DFT results

calcium nickel germanide (Ca₃Ni₄Ge₄) (#217) by r2SCAN → calculated bandgap 0.0 eV
zirconium gallium oxide (Zr₅Ga₃O) (#193) by r2SCAN → number of 2p electrons per oxygen atom in filled states 4.9, centroid of the occupied O 2p PDOS (EF = 0) -6.49 eV
rubidium gallium plutonium oxide (Rb₂GaPu₃O₁₂) (#12) by r2SCAN+U → average QTAIM atomic volume of Rb 30.8 Å3, average QTAIM atomic volume of Ga 6.9 Å3, average QTAIM atomic volume of Pu 13.7 Å3, average QTAIM atomic volume of O 16.0 Å3
chalcopyrite MgGeSb₂ by r2SCAN + spin-orbit coupling → split-off energy Δso 0.64 eV, SOC-induced valence-band spin splitting 7 meV, linear-in-k valence-band spin-splitting parameter 0.35 eV Å, magnitude of the conduction-band spin splitting 0.00 meV, spin-splitting coefficient αCB 0.17 eV Å
Rb4Ag2BiSb (Amm2) by r2SCAN+rVV10 → shortest Ag–Sb bond length 2.70 Å, shortest Ag–Bi bond length 2.77 Å, Rb–Rb nearest-neighbor distance 3.69 Å, shortest Rb–Sb bond length 3.72 Å
LiGdCl4 (I41/a) by r2SCAN → absolute VBM↑–VBM↓ separation 0.02 eV
ScZn₈ intermetallic (#139) by r2SCAN → ε2 at 3 eV excluding the intraband (Drude) term 16, ε2 at 5 eV excluding the intraband (Drude) term 4.6
Y₂Hf₂O₅S₂ (#139) by r2SCAN → number of 4d electrons per yttrium atom in filled states 1.5, centre of gravity of the occupied Y 4d states with respect to the top of the valence band -3.42 eV, number of 5d electrons per hafnium atom in filled states 1.8, centre of gravity of the occupied Hf 5d states with respect to the top of the valence band -4.70 eV, number of 2p electrons per oxygen atom in filled states 4.9, centre of gravity of the occupied O 2p states with respect to the top of the valence band -3.86 eV
C₂₄H₂₆N₂O₁₄Zn₂ (#2) by r2SCAN+rVV10 → calculated smallest direct gap 1.67 eV
9R-BaMnO₃ by r2SCAN+U → C11 220 GPa, C12 73.1 GPa, C13 50.0 GPa, C33 274 GPa, C44 49.4 GPa, C14 2.3 GPa
Hf2PdSb3 (P-4m2) by r2SCAN → wavelength of the dip in R(λ) 420 nm, reflectivity at the dip wavelength 41 %
Sc₄HfAl₃ intermetallic (#123) by r2SCAN → ε2 at 0.5 eV excluding the intraband (Drude) term 50, ε2 at 0.75 eV excluding the intraband (Drude) term 28, ε2 at 1 eV excluding the intraband (Drude) term 29, ε2 at 1.25 eV excluding the intraband (Drude) term 29, ε2 at 1.5 eV excluding the intraband (Drude) term 32, ε2 at 2 eV excluding the intraband (Drude) term 23